Computed values

We ran r2SCAN on monoclinic Zr2FeP (zirconium iron phosphide) in P21/m and found that its magnetic moment is 0.00 Bohr magnetons per atom.
When cubic BaLaCrTiO6 in F-43m is calculated with r2SCAN+U, the magnetic moment is 0.00 Bohr magnetons per atom.
When tetragonal Sc2HfZn5 intermetallic in I4/mmm is calculated with r2SCAN, the magnetic moment is 0.07 Bohr magnetons per atom.
When trigonal InVSbF6 in P3 is calculated with r2SCAN+U+rVV10, the magnetic moment is 0.33 Bohr magnetons per atom.
When monoclinic Na3Pu2SbSe6 in C2/m is calculated with r2SCAN+rVV10, the magnetic moment is 0.83 Bohr magnetons per atom.
We ran r2SCAN on TiNbVMo in F-43m and found that its magnetic moment is 0.00 Bohr magnetons per atom.
When monoclinic Sr3Ce2UN6 (strontium cerium uranium nitride) in C2/m is calculated with r2SCAN, the magnetic moment is 0.00 Bohr magnetons per atom.
We ran r2SCAN on monoclinic AgPd3F9 (silver palladium fluoride) in C2/c and found that its magnetic moment is 0.03 Bohr magnetons per atom.
We ran r2SCAN on tetragonal La5MgAl4 intermetallic in P4/mmm and found that its magnetic moment is 0.03 Bohr magnetons per atom.
When Ca3Co7B2 in R-3m is calculated with r2SCAN, the magnetic moment is 0.00 Bohr magnetons per atom.
When V3Ni12Al in P4/mmm is calculated with r2SCAN, the magnetic moment is 0.00 Bohr magnetons per atom.
When orthorhombic ZrNi6Ga6 intermetallic in Immm is calculated with r2SCAN, the magnetic moment is 0.08 Bohr magnetons per atom.
We ran r2SCAN+U on monoclinic Fe2V(PO4)3 in C2/c and found that its magnetic moment is 0.00 Bohr magnetons per atom.
We ran r2SCAN on cubic CuAlCr4S8 (copper aluminum chromium sulfide) in F-43m and found that its magnetic moment is 0.00 Bohr magnetons per atom.
When triclinic C8H8Cu3Na2O16 in P-1 is calculated with r2SCAN+U+rVV10, the magnetic moment is 0.03 Bohr magnetons per atom.
When monoclinic Li2UPuBr8 (lithium uranium plutonium bromide) in P2/m is calculated with r2SCAN+U, the magnetic moment is 0.67 Bohr magnetons per atom.
When monoclinic C20H18Cr in P21/c is calculated with r2SCAN+rVV10, the magnetic moment is 0.00 Bohr magnetons per atom.
When Zr3Fe8Si in R3m is calculated with r2SCAN, the magnetic moment is 1.32 Bohr magnetons per atom.
When Ca3Ni8Sn in R3m is calculated with r2SCAN, the magnetic moment is 0.10 Bohr magnetons per atom.
When monoclinic V6RuIr5 intermetallic in P2/m is calculated with r2SCAN, the magnetic moment is 0.00 Bohr magnetons per atom.
When orthorhombic Y11Co4Al9 intermetallic in Cmmm is calculated with r2SCAN, the magnetic moment is 0.00 Bohr magnetons per atom.
We ran r2SCAN on cubic KTlCu2F6 (potassium thallium copper fluoride) in Fm-3m and found that its magnetic moment is 0.20 Bohr magnetons per atom.
When cubic Rb2LiFeF6 (rubidium lithium iron fluoride) in Fm-3m is calculated with r2SCAN+U, the magnetic moment is 0.00 Bohr magnetons per atom.
We ran r2SCAN+U on orthorhombic LiCdNp2O8 (lithium cadmium neptunium oxide) in Cmm2 and found that its magnetic moment is 0.00 Bohr magnetons per atom.